Computed values

Formula  Space group  Case  Theory  Result
CN2Nb3  P-6m2  neutral vacancy on the niobium sublattice (VNb) (site 3 of 3), 48-atom simulation cell  HISS  DOS within ~0.4 eV of EF 0.254 states/eV per atom
Au2LaZn2  I4/mmm  neutral vacancy on the lanthanum sublattice (VLa), 25-atom simulation cell  r2SCAN  DOS within ~0.4 eV of EF 0.520 states/eV per atom
Y2Ir3PdGa4  P-4m2  neutral Ga vacancy (site 1 of 3), 30-atom cell  r2SCAN+SOC  DOS within ~0.4 eV of EF 0.472 states/eV per atom
La4SbSi2  I-42d  substitutional bismuth impurity at the silicon site (BiSi), substitution level 1/8  PBEsol  DOS within ~0.4 eV of EF 0.737 states/eV per atom
Co7Ni5Pd2  P3m1  substitutional aluminum impurity at the cobalt site (AlCo) (site 6 of 7), doped with 4.76% aluminum  OFR2  DOS within ~0.4 eV of EF 1.180 states/eV per atom; spin polarisation in the vicinity of the Fermi level -65.15 %; total magnetic moment per cell 43.44 Bohr magnetons; largest atomic spin magnetic moment 1.722 Bohr magnetons
La2Pd4GaAs3  P-4m2  neutral B interstitial, 30-atom cell  r2SCAN  DOS within ~0.4 eV of EF 0.402 states/eV per atom
Ag4CaP2  Cmmm  neutral native calcium interstitial (Ca_{i}), 35-atom simulation cell  PBEsol  DOS within ~0.4 eV of EF 0.248 states/eV per atom
Ta2FeB2  P4/mbm  -  mTASK  DOS within ~0.4 eV of EF 0.282 states/eV per atom; spin polarisation in the vicinity of the Fermi level -1.69 %; largest atomic spin magnetic moment 2.580 Bohr magnetons